First-principles data

HSE06 gives Be4CdS5 (I-4m2) a computed band gap of 3.8 eV.
HSE06+D3 gives stibnite Sb2S3 (Pnma) a computed band gap of 1.9 eV. In the lab, it shows a band gap of 1.7 eV (antimonite).